* decomposition of surface-bound CH3CH2CH2 to surface-bound CH3CHCH2 and hydrogen adatom on Ru(0001): optB88-vdW//rev-vdW-DF2 (remark: not checked against measurements) reaction energy relative to isolated adsorbed species, without coadsorbate interactions -0.46 eV
* CHCHCHCHCC* + O* -> CHCCHCHCC* + OH* on Mo (110): RPBE//rev-vdW-DF2 (remark: not checked against measurements) reaction energy relative to isolated adsorbed species, without coadsorbate interactions 0.11 eV